First-principles data

[SevenNet-l3i5 (machine-learned potential)] Zr₂LaNaO₆ (space group Imm2), strained +5.4% in shear between [010] and [001]: energy difference ΔE with respect to the unstrained lattice = 7.874 meV per atom, shear stress τ = 3.354 GPa
[DFT (PBEsol)] Hf₂CaBaO₆ (space group P4/mmm), in the BaCaTi₂O₆ lattice (remark: doubtful): direction-averaged hole mass mh (harmonic mean) = 1.132 mₑ
[rev-vdW-DF2] BAs (space group P6₃/mmc), +4.5% [112̄0] uniaxial strain, lateral dimensions fixed: energy difference ΔE with respect to the unstrained lattice = 35.34 meV per atom, longitudinal stress in uniaxial tension (+) or compression (−) = 13.10 GPa
[MACE-MPA-0 (machine-learned potential)] AlScO₃ (space group R32): energy per atom referenced to the R3 structure = 2.97 meV per atom
[DFT (PBEsol)] AlGaSb₂ (space group R3m), (0001) plane strained biaxially by +2%: calculated band gap = 0.0 eV
[DFT (PBEsol)] delta-MgB₂H₈, (100) plane strained biaxially by +0.5%: CBM effective mass = 0.62 mₑ
[r2SCAN meta-GGA] TiYAl2O6 (space group P-3m1): spin polarization around the Fermi energy = 100 %, largest local magnetic moment (spin contribution) = 0.915 Bohr magnetons
[DFT (PBE)] rutile-type ZrO₂ (remark: doubtful: it includes the strain energy of another functional's geometry): heat of formation = -3.4 eV per atom [measured: ZrO2 (phase not stated): formation enthalpy -1097.5 kJ/mol (single crystal, 298.15 K, combustion calorimetry)]
[DFT-LDA] CoCuSbP (space group P3m1), +1% biaxial strain in the (11-20) plane: D(E) averaged from about 0.2 eV below to about 0.2 eV above EF = 0.516 states/eV per atom, average electron speed at the Fermi level = 5.178 10⁵ m/s, energy difference ΔE with respect to the unstrained lattice = 1.518 meV per atom, average in-plane stress (tensile positive) = 1.610 GPa
[DFT (PBEsol)] ZnMgO₂ (space group Pmc2₁), -1% axial strain in the [100] direction (remark: without LO-TO splitting): highest Γ-point phonon frequency = 546 cm-1
[MACE-MPA-0 (machine-learned potential)] Ru₃TaO₈ (space group Cmmm) (remark: without LO-TO splitting): highest Γ-point phonon frequency = 664 cm-1
[MACE-MPA-0 (machine-learned potential)] CuMo₃WTa (space group R3m): mean atomic volume = 16 Å³/atom
[DFT-LDA] GaNiMn₂N (space group P4/mmm), strained +5.4% in shear between [001] and [100]: net magnetic moment μ = 0.6 Bohr magnetons per atom
[MACE-MPA-0 (machine-learned potential)] Co2NiSi6 (space group Cmmm): relative energy E_rel (reference: I4/mmm ordering) = -5.009 meV per atom
[PBE0] 4H-SiC (space group P6₃mc), (0001) plane strained biaxially by -1.6%: calculated lowest direct band-gap energy E_dir = 5.271 eV [measured: unstrained SiC (3C, F-43m): smallest direct gap 6.0 eV (298 K)]
[r2SCAN meta-GGA] TiNiGePb (space group Pmn2₁): heat of formation = -0.2 eV per atom
[DFT (PBEsol)] Pd₂GeSi (space group Pmn2₁), (010)-plane biaxial strain: -3%, cell clamped out of plane: D(E) averaged from about 0.2 eV below to about 0.2 eV above EF = 0.227 states/eV per atom, energy difference ΔE with respect to the unstrained lattice = 32.92 meV per atom, average in-plane stress (tensile positive) = -12.38 GPa
[PET-OMat-S (machine-learned potential)] In₄P₃As (space group Cm): θD^el = 273.9 K
[DFT (PBEsol)] ZrWS₃Se (space group P3m1), at p = 4 GPa: D(E) averaged from about 0.2 eV below to about 0.2 eV above EF = 0.281 states/eV per atom
[DFT (PBE)] BaSrTi2O6 (space group Imm2), +2.4% biaxial strain in the (010) plane: direction-averaged hole mass mh (harmonic mean) = 1.366 mₑ, energy difference ΔE with respect to the unstrained lattice = 5.519 meV per atom, average in-plane stress (tensile positive) = 2.801 GPa
[DFT (PBE)] Ru4Ge3Sn (space group R3), +2.4% biaxial strain in the (0001) plane, other dimensions held: energy difference ΔE with respect to the unstrained lattice = 20.21 meV per atom, average in-plane stress (tensile positive) = 8.190 GPa
[DFT (PBE)] LuGaYN3 (space group Imm2): CBM effective mass = 0.35 mₑ
[DFT (PBEsol)] Ti₂LaNaSe₆ (space group P4/mmm): ρ = 5.067 g/cc, mean distance to the closest neighbouring atom = 2.652 Å, unit cell dimension a = 4.941 Å, cell length c = 9.818 Å, average distance from the Se site to its 2 nearest neighbors = 2.475 Å
[HSEsol] CoZrAs (space group P4/nmm): calculated band gap = 0.0 eV
[DFT (PBEsol)] HfS₂, freestanding sheet, +1% uniaxial strain along the shortest lattice vector: ionization potential (IP) = 6.4 eV
[DFT (PBEsol)] SiGeO4 (space group I41md), -1% uniaxial strain along [001] (remark: without LO-TO splitting): highest Γ-point phonon frequency = 881 cm-1
[MACE-MPA-0 (machine-learned potential)] WGeSi (space group I4mm): heat of formation = -0.1 eV per atom
[DFT (PBEsol)] YNaSi₂O₆ (space group P4/mmm), at p = 4 GPa: isotropic shear modulus μ (Hill approximation) = 161.7 GPa, Young's modulus (Voigt–Reuss–Hill average) = 400.3 GPa, second-order elastic constant C11 = 419.9 GPa, second-order elastic constant C12 = 154.6 GPa, second-order elastic constant C13 = 186.8 GPa
[DFT (PBE)] SnHfS₄, freestanding sheet: ionization potential (IP) = 6.6 eV
[PBE+D3] Al₂AsSb (space group P3m1), +2% axial strain in the [11̄00] direction: calculated lowest direct band-gap energy E_dir = 0.423 eV
[PW91] TiGeO₄ (space group Pmmm): calculated lowest direct band-gap energy E_dir = 1.318 eV
[DFT (PBEsol)] BaSrZr2O6 (space group Fm-3m), -2.4% biaxial strain in the (001) plane: CBM effective mass = 0.46 mₑ